| Crystal | Symmetry | Theory | R at λ = 450 nm [%] | R at λ = 550 nm [%] | R at λ = 633 nm [%] | R at λ = 650 nm [%] |
|---|---|---|---|---|---|---|
| Ba2In7Si | P-4m2 | r2SCAN | 63 | 58 | 59 | 59 |
| YCu2P2 | P-3m1 | r2SCAN | 30 | 30 | 30 | 30 |